Zr2TiMoC4 (zirconium titanium molybdenum carbide) in P-1, no. 2, P_C (next to 2 Mo, 1 Ti and 3 Zr), 1/16 substitution; r²SCAN+SOC (remark: doubtful: it includes the strain energy of another functional's geometry); substitutional energy 0.36 eV
PtIn2 in Fm-3m, Ge substituting for In, 1 in 16; PET-MAD-S 1.6 (machine-learned potential); substitutional energy 0.52 eV
TaRh6Pt5 intermetallic in Cmmm, no. 65, Ag_Pt (site 2 of 3), 1/15 substitution; r2SCAN; substitutional energy 1.37 eV
YRuGa5 intermetallic in P4/mmm, no. 123, Fe_Ru, 1/4 substitution; HSE06; substitutional energy 2.42 eV
V2RhGa intermetallic in I4/mmm, no. 139, Zn_Ga, 1/8 substitution; r²SCAN+SOC; substitutional energy 0.77 eV
In4PAs2Sb in P-4m2, no. 115, Ge_P, 1/4 substitution; HSE06 (remark: doubtful: it includes the strain energy of another functional's geometry); substitutional energy 1.47 eV
Sn4GeS4Se in Cm, no. 8, In_Sn (site 1 of 4), 1/12 substitution; PET-OMat-S (machine-learned potential) (remark: doubtful); substitutional energy 0.04 eV
VAl12 in Im-3, Ge substituting for Al, 1 in 24; PBEsol; substitutional energy -0.12 eV